Calculated properties

B6 Ga1 Mn22 (space group #216); DFT-r2SCAN; modulus of elasticity in shear: 96 GPa; Young's modulus of elasticity: 223 GPa
C1 Co2 (space group #58); DFT-r2SCAN; modulus of elasticity in shear: 115 GPa; Young's modulus of elasticity: 299 GPa
Zr3Co3GaGe2 (space group P-62m); DFT-r2SCAN; modulus of elasticity in shear: 89 GPa; Young's modulus of elasticity: 222 GPa
Ni1 O3 Te1 (space group #148); r2SCAN+rVV10; modulus of elasticity in shear: 28 GPa; Young's modulus of elasticity: 69 GPa